First-principles data

Formula, Case, Functional, Remark, Result
gas-phase reaction Sb(NEt2)3 → Sb(NEt2)2 + NEt2, -, PBE0-D3(BJ), not checked against measurements, bond dissociation enthalpy at 298 K 215.2 kJ mol⁻¹; entropy of reaction at 298 K and 1 bar 217 J/(mol K)
gas-phase reaction Cu(allyl) → Cu + allyl, -, ωB97M-V//PBE0-D3(BJ), not checked against measurements, bond dissociation enthalpy at 298 K 176.9 kJ mol⁻¹; ΔG_r at 298 K and 1 bar 144 kJ mol⁻¹; ΔG_r at 500 K and 1 bar 121 kJ mol⁻¹; ΔG_r at 700 K and 1 bar 98 kJ mol⁻¹
gas-phase reaction Ge(CF3)Cl3 → Ge(CF3)Cl2 + Cl, -, r2SCAN-D4//PBE0-D3(BJ), -, bond dissociation enthalpy at 298 K 371.3 kJ mol⁻¹
gas-phase reaction CuCl2 → CuCl + Cl, -, ωB97M-V//PBE0-D3(BJ), -, bond dissociation enthalpy at 298 K 247.3 kJ mol⁻¹; ΔG_r at 298 K and 1 bar 211 kJ mol⁻¹; ΔG_r at 500 K and 1 bar 186 kJ mol⁻¹; ΔG_r at 700 K and 1 bar 161 kJ mol⁻¹
gas-phase reaction Y(OSiMe3)3 → Y(OSiMe3)2 + OSiMe3, -, ωB97M-V//PBE0-D3(BJ), not checked against measurements, bond dissociation enthalpy at 298 K 540.5 kJ mol⁻¹; ΔG_r at 298 K and 1 bar 496 kJ mol⁻¹; ΔG_r at 500 K and 1 bar 463 kJ mol⁻¹; ΔG_r at 700 K and 1 bar 429 kJ mol⁻¹
gas-phase reaction Cr(CO)5(N2) → Cr(CO)5 + N2, -, CCSD(T)//PBE0-D3(BJ), -, bond dissociation enthalpy at 298 K 91.9 kJ mol⁻¹
gas-phase reaction GeCl3(OSiH3) → GeCl3 + OSiH3, -, ωB97M-V//PBE0-D3(BJ) in PySCF, not checked against measurements, bond dissociation enthalpy at 298 K 428.4 kJ mol⁻¹
gas-phase reaction Mg(Me-amd)2 → Mg(Me-amd) + Me-amd, "Me-amd: N,N'-dimethylacetamidinato", ωB97M-V//PBE0-D3(BJ), not checked against measurements, bond dissociation enthalpy at 298 K 436.7 kJ mol⁻¹; ΔG_r at 298 K and 1 bar 379 kJ mol⁻¹; ΔG_r at 500 K and 1 bar 337 kJ mol⁻¹; ΔG_r at 700 K and 1 bar 296 kJ mol⁻¹
gas-phase reaction Rh(acac)(chd) → Rh(acac) + chd, "acac: acetylacetonato, chd: 1,3-cyclohexadiene", r2SCAN-D4//PBE0-D3(BJ), not checked against measurements; a ground state's spin is unsure, bond dissociation enthalpy at 298 K 331.9 kJ mol⁻¹
gas-phase reaction GeCl3(OCH2CF3) → GeCl3 + OCH2CF3, -, CCSD(T)//PBE0-D3(BJ), not checked against measurements, bond dissociation enthalpy at 298 K 371.3 kJ mol⁻¹
gas-phase reaction Bi(OH)2 → Bi(OH) + OH, -, r2SCAN-D4//PBE0-D3(BJ), not checked against measurements, bond dissociation enthalpy at 298 K 256.7 kJ mol⁻¹
gas-phase reaction ZnMe(CF3) → ZnMe + CF3, -, PBE0-D3(BJ), the same calculation in ωB97M-V missed its lab check, bond dissociation enthalpy at 298 K 291.6 kJ mol⁻¹; entropy of reaction at 298 K and 1 bar 157 J/(mol K)
gas-phase reaction Se(NCO)2 → Se(NCO) + NCO, -, ωB97M-V//PBE0-D3(BJ), not checked against measurements, bond dissociation enthalpy at 298 K 246.0 kJ mol⁻¹; ΔG_r at 298 K and 1 bar 201 kJ mol⁻¹; ΔG_r at 500 K and 1 bar 168 kJ mol⁻¹; ΔG_r at 700 K and 1 bar 135 kJ mol⁻¹
gas-phase reaction LuF3 → LuF2 + F, -, ωB97M(2)//PBE0-D3(BJ), not checked against measurements, bond dissociation enthalpy at 298 K 608.7 kJ mol⁻¹
gas-phase reaction Rh(allyl)(C2H4)2 → Rh(allyl)(C2H4) + C2H4, -, ωB97M-V//PBE0-D3(BJ), not checked against measurements, bond dissociation enthalpy at 298 K 120.1 kJ mol⁻¹; ΔG_r at 298 K and 1 bar 69 kJ mol⁻¹; ΔG_r at 500 K and 1 bar 34 kJ mol⁻¹; ΔG_r at 700 K and 1 bar 1 kJ mol⁻¹
gas-phase reaction Ge(NH2)2 → Ge(NH2) + NH2, -, r2SCAN-D4//PBE0-D3(BJ), not checked against measurements, bond dissociation enthalpy at 298 K 340.0 kJ mol⁻¹